Calculated properties

Ni(111) (clean surface), ordered monolayer of the carboxylic acid C13H26O2 (R-COOH → RCOO* + ½ H2, R = dodecyl), 3.85 molecules per nm², 1 per cell by optB88-vdW on rev-vdW-DF2 geometries (remark: not checked against measurements; uncertain by about 0.2 μB) → Δμ_spin of the ferromagnetic slab (coated − uncoated) 0.1 μB per molecule